Task: estimate the HSE06 result for Li2S3Te(001) surface in P21/c (3.8-Å-thick slab).
Answer: conduction band minimum below the vacuum level 3.5 eV

Q: What does LDA give for O2SrZn(11-20) surface in R-3m (7.6-Å-thick slab)?
A: The conduction band minimum below the vacuum level is 2.8 eV.

Q: What does AM05 give for the (110) surface of BaPdS2 in Cmcm (17.0 Å film)?
A: The conduction band minimum below the vacuum level is 2.7 eV.

Task: estimate the r2SCAN result for AgAl2CuTe4(100) surface in I-42m (12.1-Å-thick slab).
Answer: conduction band minimum below the vacuum level 4.3 eV

Task: estimate the HSE06 result for a two-dimensional (2D) nanosheet of InSiTe3.
Answer: conduction band minimum below the vacuum level 4.2 eV

Task: estimate the r2SCAN result for GeO3Zn(001) surface in Pnma (5.0-Å-thick slab).
Answer: conduction band minimum below the vacuum level 4.7 eV

Task: estimate the rSCAN result for the (010) surface of Na3BrI2 in Immm (9.4 Å film).
Answer: conduction band minimum below the vacuum level 1.9 eV

Q: What does mTASK give for Ca4S5Sr(100) surface in C2/m (11.6-Å-thick slab)?
A: The conduction band minimum below the vacuum level is 0.8 eV.

Q: What does rev-vdW-DF2 give for a two-dimensional (2D) nanosheet of Bi4GeSnTe8 in Cm (1L) (remark: doubtful)?
A: The conduction band minimum below the vacuum level is 5.1 eV.

Task: estimate the HSE06 result for the (100) surface of ZrSnO4 in I-4m2 (4.0 Å film).
Answer: conduction band minimum below the vacuum level 4.3 eV

Q: What does LDA give for O3OsSr(001) surface in C2/m (4.1-Å-thick slab)?
A: The conduction band minimum below the vacuum level is 3.9 eV.

Q: What does LDA give for CaO3Sn(100) surface in Pnma (5.7-Å-thick slab)?
A: The conduction band minimum below the vacuum level is 4.0 eV.

Task: estimate the MS1 result for SiSn(001) surface in P4322 (H-passivated thin film, t = 11.9 Å).
Answer: conduction band minimum below the vacuum level 3.7 eV

Task: estimate the r2SCAN result for MgSe4TeZn4(010) surface in Imm2 (4.1-Å-thick slab).
Answer: conduction band minimum below the vacuum level 3.2 eV

Task: estimate the PBEsol result for the (11-20) surface of CoPbO6At in P312 (5.2 Å film).
Answer: conduction band minimum below the vacuum level 5.4 eV

Task: estimate the TM result for Cd3CsLiO4(010) surface in Cm (5.6-Å-thick slab).
Answer: conduction band minimum below the vacuum level 3.5 eV